Computed values

an interstitial O2 molecule in amorphous In-Ga-Zn oxide (In:Ga:Zn = 2:1:1) / HSE06 (relaxed in HSE06) (remark: a learned potential made the glass; not checked against measurements, and a related check on crystals missed) / site-to-site spread (1σ) in the 0/-2 transition level for sites next to voids 0.29 eV / site-to-site spread (1σ) in the 0/-1 transition level for sites next to voids 0.34 eV / site-to-site spread (1σ) in the -1/-2 transition level for sites next to voids 0.38 eV
reaction HMe-amd* → Me-amd* + H* on Ni-terminated δ-Ni2Si(100) (axes b < a < c), HMe-amd: N,N'-dimethylacetamidine, Me-amd: N,N'-dimethylacetamidinate / r2SCAN+rVV10//rev-vdW-DF2 (remark: the same calculation in rev-vdW-DF2 missed its lab check) / intrinsic activation energy of the surface step, from the adsorbed reactant 0.92 eV / transition-state energy relative to the gas-phase reactant -1.31 eV
the reaction CH3CCCCH2* → CH3CCCCH* + H* on Mo(110) / rev-vdW-DF2 / TS C···H distance (bond cleavage) 1.46 Å / absolute value of the transition-state imaginary frequency, frozen slab 986 cm^-1 / net Bader charge of the adsorbate at the transition state -1.97 e / ZPVE correction to the forward barrier height -0.16 eV
initially bare Ir(111), after adsorbing 1.3 S per nm², 0.76 nm² cell / rev-vdW-DF2//r2SCAN+rVV10 (remark: r2SCAN+rVV10 missed its lab check on level shifts) / work function (WF) 5.57 eV / Φ(modified) − Φ(unmodified) -0.20 eV
interstitial H near the interface of Al2O3 on As-terminated In0.5Ga0.5As(001), 1.6 Å into the In0.5Ga0.5As from interface 2, the lower As-terminated (001) face of In0.5Ga0.5As against Al2O3, bonded to 1 As at charge +1, bonded to 1 As at charge -1 / TASK (remark: one site in one model; a metastable level in HSE06; its depth differs with its charge; the same calculation in HSE06 missed its lab check) / defect transition level (0/-1) above EV of In0.5Ga0.5As 0.24 eV
aqueous Si-N bond scission in Si(OH)3-N(SiH3)2 (a cluster representing silicon nitride) by H3PO4 in the presence of H3O⁺, 3 extra explicit H2O, [preassociated etchant] = 1 M, associative mechanism / ωB97M-V/C-PCM//B3LYP-D4 (remark: this method missed its lab check; the change with temperature is unreliable; ωB97M-V's Si-N barriers are far below those from measured etch rates) / log₁₀(k_TST/s⁻¹) per bond (80 °C, [preassociated etchant] = 1 M) 5.1 / log₁₀(k_TST/s⁻¹) per bond (160 °C, [preassociated etchant] = 1 M) 4.6
ZnF2(110) surface, reaction Zn* + F* + HCl(g) → ZnCl* + HF(g) at a top Zn atom (originally bonded to 5 F), 1.65 nm² surface cell / RPBE//r2SCAN+rVV10 (remark: not checked against measurements) / ligand-uptake reaction energy -0.08 eV
a-InGaZnO4 at a low density of 5.53 g/cm³, O atom (neighbours Ga at 1.85 Å (which has 4 O), In at 2.11 Å (4 O), In at 2.12 Å (5 O); 3.86 Å from the defect) at an O vacancy holding one H (charge +1; as H on metal; the missing O was bonded to 2 In and 1 Ga; nearest metals In at 2.0 Å, In at 2.2 Å, Ga at 2.9 Å, Ga at 3.1 Å and Zn at 3.2 Å) / r2SCAN (remark: such values missed their lab check; a learned potential made the glass) / oxygen-17 quadrupolar coupling C_Q 4.22 MHz / quadrupolar asymmetry parameter ηQ 0.42
rock-salt MgO, pair made of a boron-for-magnesium substitution and a fluorine-for-oxygen substitution, most favourable atomic arrangement for each defect charge / HSE06 (remark: not checked against measurements) / formation energy change ΔE_form of the defect in charge state 0 for a -1.5% hydrostatic change in cell volume 159 meV / formation energy change ΔE_form of the defect in charge state 0 for a +1.5% hydrostatic change in cell volume -165 meV / strain-induced change in formation energy of the defect in charge state 0, most favourable orientation, (001) biaxial strain of -2% 14 meV / strain-induced change in formation energy of the defect in charge state 0, most favourable orientation, (001) biaxial strain of +2% -449 meV / formation enthalpy change of the defect in charge state 0 with uniaxial loading along [110] to -1% strain, preferred orientation -77 meV / formation enthalpy change of the defect in charge state 0 with uniaxial loading along [110] to +1% strain, preferred orientation -137 meV
amorphous WO3 with 4.1 OH/nm² (model of the native oxide on W), reaction O-H* + Ru(C6H6)(chd) → O-Ru(chd)(C6H6·H)* (Ru(C6H6)(chd) = (benzene)(1,3-cyclohexadiene)ruthenium), A = 1.46 nm², P = 10 Pa / transition-state theory on optB88-vdW//r2SCAN+rVV10 (remark: r2SCAN+rVV10 missed its lab check on sticking probabilities; a lower path may exist; one patch of a glass that a learned potential made; the product can fall back, so it assumes a further step that takes 1 s; with estimated vibrations) / log10 of the net turnover frequency in s⁻¹ at 150 °C, neglecting competing reactions -4.4 / log10 of the net turnover frequency in s⁻¹ at 250 °C, neglecting competing reactions -6.6 / log10 of the net turnover frequency in s⁻¹ at 350 °C, neglecting competing reactions -8.0 / log10 of the net turnover frequency in s⁻¹ at 450 °C, neglecting competing reactions -9.0
amorphous In-Ga-O with In:Ga = 3:1, In atom (bonded to 4 O at 1.97 to 2.10 Å), melt-quench model no. 4, without defects / r2SCAN with semicore states (remark: such values missed their lab check, which had only other elements; a learned potential made the glass) / quadrupole coupling constant C_Q of ¹¹⁵In -327 MHz
bare wurtzite ZnO(10-10), reaction Zn* + GeCl4(g) → [1 Ge in Zn's place, with 2 Cl adsorbed]* + ZnCl2(g) at a top Zn atom (originally bonded to 3 O), 1.34 nm² cell / HSE06-D3(BJ)//r2SCAN+rVV10 (remark: not checked against measurements) / conversion reaction energy -1.88 eV